Calculated properties

Within r²SCAN, Sr₂Cu₂ZrSe₅ in No. 12 is found to have a conduction-band effective mass along b of 0.25 m_0, an effective mass mn* for electrons 15° away from [10−1] of 0.47 m_0 and an effective mass mn* for electrons 7° away from [101] of 3.4 m_0.